DFT-r2SCAN predicts that a Zn atom (bonded to 4 O; 1.66 Å from the defect) at an O vacancy (charge +2; the missing O was bonded to 1 In, 1 Ga and 1 Zn; nearest metals Zn at 1.7 Å, In at 2.3 Å, Ga at 2.3 Å, Ga at 3.3 Å and Zn at 3.5 Å) in reduced-density amorphous InGaZnO4 (ρ = 4.75 g cm⁻³) (remark: not checked against measurements; a learned potential made the glass; without the cell's charged background, about 0.2 eV higher per unit of positive charge; with the core hole its sign may differ) has an initial-state contribution to the Zn 1s binding energy shift from the average over Zn atoms in the defect-free film of 0.73 eV and a ΔE_B(Zn 1s, initial state) with respect to the same site in the defect-free cell of 0.30 eV.
DFT-r2SCAN gives a Zn atom (bonded to 3 O; to 5 O without the defect; 1.92 Å from the defect) at an O vacancy (charge 0; the missing O was bonded to 1 In and 3 Zn; nearest metals In at 1.7 Å, Zn at 1.8 Å, Zn at 1.9 Å, Zn at 2.3 Å and Zn at 3.4 Å) in amorphous indium-zinc oxide (1:3 In:Zn) (remark: not checked against measurements; a learned potential made the glass; with the core hole its sign may differ) an initial-state contribution to the Zn 1s binding energy shift from the average over Zn atoms in the defect-free film of 0.57 eV and a ΔE_B(Zn 1s, initial state) with respect to the same site in the defect-free cell of 0.57 eV.
DFT-r2SCAN predicts that a Zn atom (bonded to 4 O; 2.74 Å from the defect) at an O vacancy (charge +2; the missing O was bonded to 2 In and 2 Zn; nearest metals Zn at 2.1 Å, In at 2.1 Å, In at 2.5 Å, Zn at 2.7 Å and Zn at 3.3 Å) in amorphous In-Ga-Zn oxide (In:Ga:Zn = 1:1:2) (remark: not checked against measurements; a learned potential made the glass; without the cell's charged background, about 0.2 eV higher per unit of positive charge; with the core hole its sign may differ) has an initial-state contribution to the Zn 1s binding energy shift from the average over Zn atoms in the defect-free film of 0.38 eV and a ΔE_B(Zn 1s, initial state) with respect to the same site in the defect-free cell of 0.36 eV.
DFT-r2SCAN gives a Zn atom (bonded to 5 O; to 4 O without the defect; 3.02 Å from the defect) at an O vacancy (charge 0; the missing O was bonded to 4 Zn; nearest metals Zn at 1.7 Å, Zn at 1.9 Å, Zn at 1.9 Å, Zn at 3.0 Å and In at 3.4 Å) in amorphous indium gallium zinc oxide with an atomic ratio of In:Ga:Zn = 1:1:4 (remark: not checked against measurements; a learned potential made the glass; with the core hole its sign may differ) an initial-state contribution to the Zn 1s binding energy shift from the average over Zn atoms in the defect-free film of 0.28 eV and a ΔE_B(Zn 1s, initial state) with respect to the same site in the defect-free cell of 0.02 eV.
DFT-r2SCAN gives a Zn atom (bonded to 4 O; 3.37 Å from the defect) at interstitial H (charge -1; as H on metal; nearest metals In at 1.9 Å, In at 2.2 Å, In at 2.5 Å, In at 2.6 Å and Zn at 3.2 Å) in amorphous indium gallium zinc oxide with an atomic ratio of In:Ga:Zn = 4:1:1 (remark: not checked against measurements; a learned potential made the glass; usually not the lowest form at this charge; includes a lasting rearrangement of the glass; without the cell's charged background, about 0.2 eV higher per unit of positive charge; with the core hole its sign may differ) an initial-state contribution to the Zn 1s binding energy shift from the average over Zn atoms in the defect-free film of -0.29 eV and a ΔE_B(Zn 1s, initial state) with respect to the same site in the defect-free cell of 0.10 eV.
DFT-r2SCAN gives a Zn atom (bonded to 4 O; 2.40 Å from the defect) at interstitial H (charge -1; as H on metal; nearest metals Zn at 1.6 Å, Zn at 1.7 Å, Zn at 2.4 Å, Zn at 2.8 Å and Ga at 3.5 Å) in amorphous gallium-zinc oxide (2:1 Ga:Zn) (remark: not checked against measurements; a learned potential made the glass; usually not the lowest form at this charge; includes a lasting rearrangement of the glass; without the cell's charged background, about 0.2 eV higher per unit of positive charge; with the core hole its sign may differ) an initial-state contribution to the Zn 1s binding energy shift from the average over Zn atoms in the defect-free film of -0.24 eV and a ΔE_B(Zn 1s, initial state) with respect to the same site in the defect-free cell of 0.01 eV.